| Crystal | Space group | Theory | Remark | Heat of formation [eV/atom] | experiment |
|---|---|---|---|---|---|
| Cd3SSeTe | #156 | PET-OMat-S+D3(BJ) (machine-learned potential) | - | -0.50 | - |
| Al2B4N3P3 | #8 | DFT-PBEsol | - | -0.36 | - |
| BiSbSeTe2 | #6 | PBEsol+D3 | doubtful: it includes the strain energy of another functional's geometry | -0.19 | - |
| iridium(IV) selenide | #12 | DFT-r2SCAN | - | -0.40 | - |
| SnSi3O8 | #47 | MACE-MPA-0 (machine-learned potential) | - | -2.39 | - |
| ZnNiCr4Se8 | #216 | RPBE | doubtful: it includes the strain energy of another functional's geometry | -0.48 | - |
| wolframite InTaO4 | P2/c | DFT-PBE | - | -2.36 | - |
| HfWO4 | P21 | LAK | doubtful: it includes the strain energy of another functional's geometry | -2.80 | - |
| 4Ha-niobium(IV) selenide | - | DFT-r2SCAN | doubtful: it includes the strain energy of another functional's geometry | -0.97 | - |
| HfTiGe2 | #38 | AM05 | doubtful: it includes the strain energy of another functional's geometry | -0.53 | - |
| KO3Cl phase II | - | DFT-PBE | doubtful: it includes the strain energy of another functional's geometry | -0.73 | KO3Cl (P21/m): formation enthalpy = -93.5 kcal/mol (298 K) |
| CsCl-type MgSc | - | DFT-PBEsol | - | -0.03 | - |
| Sr2HfRuO6 | I4/m | DFT-PBE | - | -2.76 | - |
| trinickel disulphide | #155 | SevenNet-l3i5 (machine-learned potential) | - | -0.39 | formation enthalpy = -216.3 kJ/mol (heazlewoodite, 298.15 K) |
| HfZr7C3N5 | #8 | DFT-PBE | - | -1.64 | - |
| Pd6TeSe5 | R32 | AM05 | doubtful: it includes the strain energy of another functional's geometry | -0.29 | - |
| GeZrO4 | Cmmm | DFT-PBE | doubtful: it includes the strain energy of another functional's geometry | -2.35 | - |
| Fe5CoNi4 | #10 | WC | doubtful: it includes the strain energy of another functional's geometry | -0.05 | - |
| Cd3InGaSnO8 | #8 | MACE-MPA-0 (machine-learned potential) | - | -1.54 | - |
| PdCo2IrSi8 | #10 | DFT (LDA) | - | -0.53 | - |
| Hf4Nb2CN5 | #156 | DFT-r2SCAN | - | -1.56 | - |
| SiC2 | P-3m1 | PET-OMat-S (machine-learned potential) | - | 0.35 | - |
| PbCl2-type barium dichloride | - | RPBE+D3 | doubtful: it includes the strain energy of another functional's geometry | -2.65 | formation enthalpy = -858.6 kJ/mol (α, 298.15 K, solution calorimetry) |
| Y3Sc2InN6 | #8 | PW91 | doubtful: it includes the strain energy of another functional's geometry | -1.45 | - |